{"formula": "wurtzite gallium mononitride", "case": "defect pair of a B atom occupying a Ga lattice site and a Be atom occupying a Ga lattice site, charge 0, Cs symmetry, local vibrational mode: the highest of 11, shared by the defect's Be and B", "xc": "DFT (r2SCAN)", "change in harmonic wavenumber when the defect's boron-11 atom is replaced by boron-10 [cm⁻¹]": 17.5, "harmonic wavenumber shift Δν for ¹⁵N-for-¹⁴N substitution at one nitrogen atom 1.69 Å from the defect's beryllium [cm⁻¹]": -2.7}
{"formula": "SiH3SiHSiH3 adsorbed on Si-terminated IrSi(011) (axes b < a < c) precovered with 4.4 PF3 per nm²", "case": "1.57 nm² surface supercell", "xc": "r²SCAN+rVV10//rev-vdW-DF2", "remark": "the same calculation in rev-vdW-DF2 missed its lab check on clean surfaces; an adsorbate has partly split; an adsorbed state may be short-lived", "change in adsorption energy relative to the clean surface (positive = weaker binding) [eV]": 1.32}
{"formula": "amorphous gallium zinc oxide with an atomic Ga:Zn ratio of 2:1", "case": "Zn atom (neighbours O at 1.93, 1.94, 1.99 and 2.05 Å; nearest metal Zn at 2.68 Å; 2.5 Å from the defect) at interstitial H (charge +1; as a hydroxyl; nearest metals Ga at 2.4 Å, Zn at 2.5 Å, Ga at 2.6 Å, Ga at 3.0 Å and Ga at 3.1 Å)", "xc": "DFT (r2SCAN)", "remark": "not checked against measurements; a learned potential made the glass; without the cell's charged background, about 0.2 eV higher per unit of positive charge; with the core hole its sign may differ", "initial-state Zn 1s core-level binding energy shift relative to the Zn average in the defect-free film [eV]": 0.08, "initial-state chemical shift of the Zn 1s XPS binding energy from the same atom's defect-free value [eV]": 0.46}
{"formula": "clean (001) surface of silicon with 2×1 periodicity", "case": "reaction SiH2Br2(g) → SiH2Br* + Br* (dissociative adsorption; the two halves go to the two atoms of one dimer) at whichever two nearby dimer atoms give the lowest path (bare Si and bare Si), surface cell area 2.36 nm²", "xc": "HSE06-D3(BJ)//r²SCAN+rVV10", "remark": "r2SCAN+rVV10 missed its lab check on barriers", "activation energy with respect to the adsorbed reactant [eV]": 0.13, "Ea,overall (largest energy increase from any state to a later one) [eV]": 0.13}